tetragonal MgSc2Ga2(100) surface (P4/mbm), t_film = 3.6 Å; GGA-PBEsol; density of states within about 0.2 eV of the Fermi level: 1.268 states/eV per atom